{"compound": "La4CoPdN4", "space_group": "Cmmm, #65", "method": "r2SCAN", "formation energy [eV per atom]": -1.32}
{"compound": "caesium oxide", "space_group": "Pnma, #62", "experiment": "Cs2O (anti-CdCl2 type, R-3m): formation enthalpy -1.2 eV/atom", "method": "r2SCAN", "formation energy [eV per atom]": -1.08}
{"compound": "Ti2SiSbTe2", "space_group": "P-4m2, #115", "method": "LDA", "formation energy [eV per atom]": -0.53}
{"compound": "SbGa2NAs2", "space_group": "Imm2", "method": "mBEEF", "formation energy [eV per atom]": 0.07}
{"compound": "ordered PtGe0.5Sn0.5", "space_group": "Fdd2, #43", "method": "MACE-MPA-0 (machine-learned potential)", "formation energy [eV per atom]": -0.51}
{"compound": "Ta5Se4", "space_group": "I4/m, #87", "method": "PET-OMAD-S (machine-learned potential)", "formation energy [eV per atom]": -0.58}
{"compound": "Zr3VCN3", "space_group": "P4/mmm, #123", "method": "LDA", "remark": "not the ground state; doubtful: it includes the strain energy of another functional's geometry", "formation energy [eV per atom]": -1.59}
{"compound": "AgPd3Au2Sn8", "space_group": "Pm, #6", "method": "PBEsol", "formation energy [eV per atom]": -0.33}
{"compound": "AlVTa2O8", "space_group": "I-4", "method": "HSE06", "remark": "doubtful: it includes the strain energy of another functional's geometry", "formation energy [eV per atom]": -2.93}
{"compound": "Sr3Sc2ZrO9", "space_group": "P-3m1, #164", "method": "SCAN+rVV10", "remark": "doubtful: it includes the strain energy of another functional's geometry", "formation energy [eV per atom]": -3.30}
{"compound": "HfPd6Ag", "space_group": "Cmmm, #65", "system": "chemically ordered, Cmmm", "method": "PET-OMat-S (machine-learned potential)", "formation energy [eV per atom]": -0.47}
{"compound": "IrSn", "space_group": "Cmcm", "method": "PET-OMAD-S (machine-learned potential)", "formation energy [eV per atom]": -0.22}
{"compound": "Cr3Si-type Mo3Sn", "method": "r2SCAN", "formation energy [eV per atom]": 0.06}
{"compound": "HfGeSi2O8", "space_group": "P3, #143", "method": "r2SCAN", "formation energy [eV per atom]": -2.82}
{"compound": "Ga3InN2As2", "space_group": "Pm", "method": "r2SCAN", "formation energy [eV per atom]": -0.23}
{"compound": "Mg4CdHgSe6", "space_group": "P1, #1", "method": "r2SCAN", "formation energy [eV per atom]": -1.14}